polar o-phase (Pca21) Hf0.5Zr0.5O2 (101) film with 8 layers of metal ions and vacuum on both sides, polar axis along c, alternating Hf and Zr planes, 3 H2O adsorbed per 37 Å² surface cell on each side; r2SCAN+rVV10 (remark: not checked against measurements; it may have no barrier to the lower form; only metastable); average M–(μ_3-OH) bond length at the P+ surface: 2.28 angstrom; average Bader charge of OH coordinated to 3 cations on the positively polarized surface: -0.69 e; d_avg(H2O–cation) for 1-coordinate H2O at the positive polar surface: 2.32 angstrom; average Bader charge of H2O coordinated to 1 cation on the positively polarized surface: -0.01 e
free-standing (101) slab of tetragonal (P42/nmc) ZrO2 with 5 cation layers, indexed in a 3.6 × 3.6 × 5.2 Å basis, double-sided H2O adsorption, 5 per side per 45 Å² cell; r2SCAN+rVV10 (remark: not checked against measurements; some molecules are loosely bound and turn easily; sensitive to the arrangement of H); mean bond length of OH with 3 nearest-neighbour cations at the face of higher vacuum energy: 2.36 angstrom; average net Bader charge of OH with 3 cation neighbors at the higher-vacuum-level surface: -0.72 e; mean Bader charge of H2O bound to no cations (at the face with the higher vacuum level): -0.01 e; average bond distance d_avg on the higher-vacuum-level face for H2O coordinated by 1 cation: 2.47 angstrom; average net Bader charge of H2O with 1 cation neighbor at the higher-vacuum-level surface: -0.02 e